Simulation summary

tetragonal SrPd₂GaSi in P4/nmm, No. 129, (100) surface, slab thickness = 6.4 Å
functional: PET-MAD-S 1.6 (machine-learned potential)
surface energy σ: 1.00 J/m^2

tetragonal SrRh₂Sn₂ in P4/nmm, No. 129, (100) surface, slab thickness = 6.8 Å
functional: optPBE-vdW
remark: doubtful: it includes the strain energy of another functional's geometry
surface energy σ: 0.99 J/m^2